Simulation summary

C diffusion along the Σ3(111)[1-10] symmetric tilt GB in bcc Nb / RPBE (remark: the same calculation in r2SCAN missed its lab check; a lower structure of the clean boundary exists) / relative stability of substitutional C (energy above the lowest-energy C state there) 0.23 eV / relative energy of interstitial C, referenced to the most stable C state there 0.00 eV
bare W(110), MoCl5 adsorbed on a full inhibitor layer of trichloro(propyl)silane (bound by Si(nPr)Cl3 → SiC3H7* + 3 Cl*; 1.3 per nm²), 1.48 nm² cell / transition-state theory on optB88-vdW//r2SCAN+rVV10 (remark: not checked against measurements; the inhibitors move aside, over an unknown barrier; with estimated vibrations) / Arrhenius activation energy E_a,des for desorption of the intact molecule, T = 400 °C 2.93 eV / decadic logarithm of the molecular desorption rate constant in s⁻¹ at 250 °C -9.6 / decadic logarithm of the molecular desorption rate constant in s⁻¹ at 400 °C -3.3 / decadic logarithm of the molecular desorption rate constant in s⁻¹ at 550 °C 0.7
Cu in #225, cleavage through a sheet of Ni on Cu sites in the (111) plane, 4.52 Ni atoms/nm² (1 per 4 primitive surface cells), charge-neutral supercell, cleaved between atomic layers 2.06 Å apart / r²SCAN (remark: this method missed its lab check) / change in relaxed cleavage energy per nickel atom (energy of segregation from the crystal to the cleaved surface, negative means embrittlement) 0.26 eV / relative shift of the relaxed separation work from the pure-crystal value 5.9 %
CH3NH2/NiSi(010) (Ni/Si-terminated, axis convention b < a < c) / detailed balance with unit sticking on r2SCAN+rVV10//rev-vdW-DF2 (remark: the same calculation in rev-vdW-DF2 missed its lab check on binding energies) / log10(k_des/s⁻¹) at 200 °C 0.3 / log10(k_des/s⁻¹) at 300 °C 3.2 / log10(k_des/s⁻¹) at 400 °C 5.1